Simulation summary

- Mg3Cu2 (P4/mbm), (201) surface: r²SCAN surface energy γ 0.9 J/m2
- Sc3Nb3C5 (Cm): r²SCAN theoretical band gap E<sub>g</sub> 0.0 eV
- FeGaAlSe4 (I-4): r²SCAN calculated density 4.58 g/cm³, formation energy with respect to competing phases 8 meV atom⁻¹, energy of cohesion 3.75 eV/atom
- zinc orthoarsenate (P2<sub>1</sub>/c), neutral O monovacancy: r²SCAN change in net spin moment caused by a single vacancy 0.00 μB
- YRhO<sub>3</sub> (Pnma): r²SCAN+rVV10 calculated density 7.04 g/cm³, formation energy with respect to competing phases -52 meV atom⁻¹, energy of cohesion 6.22 eV/atom
- CdGe<sub>2</sub>O<sub>5</sub> (Pbam): r²SCAN formation energy from the elements -1.7 eV/atom
- K<sub>6</sub>Ba<sub>4</sub>Mo<sub>6</sub>O<sub>25</sub> (P-3): a learned potential, on a structure that the potential relaxed and DFT didn't volume of the MLFF-optimized structure without DFT optimization 19.31 Å³/atom, E<sub>f</sub> (MLIP energy and geometry, not DFT-relaxed) -2.394 eV/atom, energy relative to competing phases from a machine-learning potential, on a geometry optimized with the potential but not with DFT 99 meV atom⁻¹
- NaPd2GaSe4 (P4/nmm): HSE atomic volume 22 Å³/atom
- K<sub>2</sub>CuVSe<sub>4</sub> (Fddd): DD-r²SCANH with spin-orbit coupling DD-r²SCANH E<sub>g</sub>(min. direct) − E<sub>g</sub>(fundamental) 0.30 eV
- CuMn<sub>2</sub>AlO<sub>6</sub>(001) surface (P-1), on: cation: r²SCAN+U (remark: with the H2O split) E<sub>ads</sub>(H<sub>2</sub>O) on a metal or metalloid ion -1.43 eV, ΔΔE_ads(CO − H<sub>2</sub>O) at a metal/metalloid ion site -0.70 eV
- MgMn<sub>4</sub>N<sub>5</sub> (R-3m): r²SCAN site magnetic moment (max.) 3.38 μB, saturation magnetisation μ_0M_s 0.00 T, absolute spin polarisation at the Fermi level 0.00 %, energy by which FM order is favored over the best competing order -98 meV per magnetic atom
- KNbSe<sub>2</sub> (P2<sub>1</sub>/m): r²SCAN+rVV10 B<sub>0</sub> 60 GPa
- TlGaO<sub>2</sub>(OH)<sub>2</sub> (Cm): r²SCAN+rVV10, harmonic softest optical mode frequency at the Γ point (r2SCAN, negative for an unstable mode) 83 cm⁻¹, r2SCAN frequency of the highest-lying Γ phonon before the LO-TO correction 2815 cm⁻¹, lowest r2SCAN phonon frequency at zone-boundary points q = G/2 (negative if imaginary) 25 cm⁻¹, max. imag. phonon freq. (r2SCAN, listed as negative, 0 if none) 0 cm⁻¹, upper limit of the r2SCAN phonon spectrum 3009 cm⁻¹, mode-averaged phonon frequency ω<sub>avg</sub> from the r2SCAN meta-GGA 637 cm⁻¹
- Re<sub>2</sub>RuN(0001) surface (P-6m2): r²SCAN surface energy γ 1.3 J/m2
- Nb2Mo3O14 (Imm2): HSE theoretical band gap E<sub>g</sub> 2.5 eV
- Al<sub>2</sub>V<sub>4</sub>O<sub>9</sub> (P321): r²SCAN formation energy from the elements -2.9 eV/atom